r2SCAN run on KBa2LuSi2O8 (space group C2/c, monoclinic) finished: E_form = -3.23 eV atom⁻¹
r2SCAN run on HgIn2Ga (space group R-3m, rhombohedral) finished: E_form = 0.03 eV atom⁻¹
HSE06 run on CsTlH (space group R-3m, rhombohedral) finished: E_form = -0.13 eV atom⁻¹
r2SCAN run on Co2ReN3 (space group P4/mmm, tetragonal) finished: E_form = 0.31 eV atom⁻¹
r2SCAN run on HgCdAsBr (space group I212121) finished: E_form = -0.40 eV atom⁻¹
r2SCAN run on Mg2PdPt4Zn3 (space group Pmmm, orthorhombic) finished: E_form = -0.74 eV atom⁻¹
r2SCAN run on LiZr3N4 (space group Pm-3m) finished: E_form = -1.73 eV atom⁻¹
r2SCAN+rVV10 run on La3HfBi5 (space group P63/mcm, hexagonal) finished: E_form = -0.99 eV atom⁻¹
r2SCAN run on TiO2 (titania) (space group P2/m, monoclinic) finished: E_form = -3.29 eV atom⁻¹; vs observed: TiO2 (phase not stated): formation enthalpy -944.1 kJ/mol, or -3.262 eV/atom (298 K)
r2SCAN run on Al2BP3O12 (space group P1, triclinic) finished: E_form = -2.72 eV atom⁻¹
r2SCAN+rVV10 run on AgTe3I (space group Pmna, orthorhombic) finished: E_form = -0.12 eV atom⁻¹
r2SCAN+rVV10 run on Li5NCl2 (space group R-3m, rhombohedral) finished: E_form = -1.31 eV atom⁻¹